BaBr2HgO2Pb (Cm), neutral Pb monovacancy (VPb), 28-atom supercell
functional: DD-r2SCANH
calculated widest DOS gap near the Fermi level EF: 2.591 eV
calculated energy gap between occupied and unoccupied states: 2.231 eV

Pb5Se2Te3 (Immm), (100) surface, 6.7 Å film
functional: DFT-LDA
remark: doubtful: it includes the strain energy of another functional's geometry
E_surf: 0.54 J/m2

BiMg6Sn5 (Immm)
functional: r²SCAN
electronic density of states near the Fermi level (within about 0.4 eV): 0.411 states/eV per atom

CsGeIO6 (P312), neutral Li at an interstitial site (Li_i), 27-atom supercell
functional: GGA-PBEsol
net spin magnetisation per cell: 0.928 μB
max. atomic spin moment ms: 0.121 μB